DFT results

| Crystal | System | Functional | Solute-to-nearest-Rh distance for the W solute [Å] | QTAIM charge of the W solute [e] | Voronoi volume of the W solute [Å³] |
|---|---|---|---|---|---|
| Rh (fcc) sigma-3 (112)[1-10] symmetric tilt grain boundary containing W | most stable site, solute coverage of 1 atom per 0.71 nm² | r²SCAN | 2.63 | 1.17 | 13.4 |